We ran HSE12 on the (11-20) face of ordered AlAs0.5Sb0.5 in No. 156 (8.3 Å thick layer) (remark: doubtful: it includes the strain energy of another functional's geometry) and found that its surface energy per unit area is 0.58 J m-2. We ran r2SCAN on the (11-20) face of Fe5Si in No. 164 (5.9 Å thick layer) (remark: doubtful: it includes the strain energy of another functional's geometry) and found that its surface energy per unit area is 2.26 J m-2. We ran PBEsol+D3(BJ) on the (100) face of ordered AlP0.5As0.5 in No. 31 (7.9 Å thick layer) (remark: doubtful: it includes the strain energy of another functional's geometry) and found that its surface energy per unit area is 1.09 J m-2. When the (111) face of Ca6Mg2O in No. 225 (5.8 Å thick layer) is calculated with PBEsol, the surface energy per unit area is 0.64 J m-2. We ran PBEsol on the (101) face of RhAu4 in No. 87 (10.2 Å thick layer) and found that its surface energy per unit area is 1.55 J m-2. We ran PET-MAD-S 1.6+D3(BJ) (machine-learned potential) on the (010) face of Ag2HgGeSSe3 in No. 8 (12.4 Å thick layer) and found that its surface energy per unit area is 0.46 J m-2. We ran HSE06 on the (100) surface of Mg2YAu2 in I4/mmm (6.1 Å film) (remark: doubtful: it includes the strain energy of another functional's geometry) and found that its surface energy per unit area is 0.98 J m-2. We ran PBEsol on the (001) face of LiTlHgTe2 in No. 12 (9.1 Å thick layer) and found that its surface energy per unit area is 0.16 J m-2. We ran HSE06 on the (010) face of Pd3Ag2Sn in No. 65 (6.1 Å thick layer) (remark: doubtful: it includes the strain energy of another functional's geometry) and found that its surface energy per unit area is 1.05 J m-2. We ran MACE-MPA-0 (machine-learned potential) on the (010) face of BaMgSi in No. 62 (11.9 Å thick layer) and found that its surface energy per unit area is 0.68 J m-2. When the (100) face of CoPtNi2 in No. 119 (9.0 Å thick layer) is calculated with HISS (remark: doubtful: it includes the strain energy of another functional's geometry), the surface energy per unit area is 1.28 J m-2. When the (100) face of ordered Mg0.4Zn0.6S0.8Se0.2 in No. 119 (7.8 Å thick layer) is calculated with r²SCAN+D3(BJ) (remark: doubtful: it includes the strain energy of another functional's geometry), the surface energy per unit area is 0.68 J m-2. We ran r²SCAN+D4 on the (11-20) face of Al2B3P4As in No. 160 (3.5 Å thick layer) and found that its surface energy per unit area is 0.77 J m-2. When the (100) surface of LaBS3 in P21/m (10.0 Å film) is calculated with HSE06, the surface energy per unit area is 0.18 J m-2. We ran HSE12s on the (10-11) face of HfNiSi in No. 166 (3.5 Å thick layer) (remark: doubtful: it includes the strain energy of another functional's geometry) and found that its surface energy per unit area is 1.92 J m-2. When the (100) face of BaPd2Sb2 in No. 129 (7.1 Å thick layer) is calculated with PBEsol, the surface energy per unit area is 0.80 J m-2. When the (110) face of TiWCr2N2 in No. 99 (8.3 Å thick layer) is calculated with HSE12+SOC (remark: doubtful: it includes the strain energy of another functional's geometry), the surface energy per unit area is 2.14 J m-2. We ran HSE06 on the (100) face of LaSnSe in No. 139 (4.2 Å thick layer) (remark: doubtful: it includes the strain energy of another functional's geometry) and found that its surface energy per unit area is 0.67 J m-2. We ran PBEsol on the (100) face of BaAgCuSb2 in No. 129 (4.7 Å thick layer) and found that its surface energy per unit area is 0.65 J m-2. We ran PBEsol on the (11-20) surface of Ti4Co3Pd in R-3m (10.6 Å film) and found that its surface energy per unit area is 1.83 J m-2. We ran r2SCAN on the (110) surface of MnP-type WP in Pnma (8.4 Å film) and found that its surface energy per unit area is 2.37 J m-2. We ran r2SCAN on the (110) face of BaZn in No. 221 (5.6 Å thick layer) and found that its surface energy per unit area is 0.47 J m-2. We ran HSE06 on the (11-20) surface of Nb2CSb in R-3m (11.4 Å film) (remark: doubtful: it includes the strain energy of another functional's geometry) and found that its surface energy per unit area is 2.04 J m-2. When the (001) face of Hf2TiO6 in No. 136 (14.0 Å thick layer) is calculated with r²SCAN+D3(BJ), the surface energy per unit area is 2.41 J m-2.